Computed values

freestanding (101)-oriented monoclinic ZrO2 (P21/c) thin film with a thickness of 5 cation layers, bare
functional: r2SCAN+rVV10
remark: not checked against measurements; the k-mesh can miss a band edge
electron affinity from the bulk CBM, averaged over both surfaces: 2.32 eV

a free-standing (011) film of 6 cation layers cut from polar orthorhombic (Pca21) Hf0.5Zr0.5O2, polar axis c, Hf and Zr in alternate planes, with 1 × (F⁻ added on the positive face and O replaced by F on the negative face) per 37 Å² cell
functional: HSE06 on r2SCAN+rVV10 geometries
remark: not checked against measurements; the k-mesh can miss a band edge
electron affinity E_vac − EC (bulk EC, surface with positive bound polarization charge): 3.66 eV
electron affinity from the bulk CBM at the negative polar surface: 1.63 eV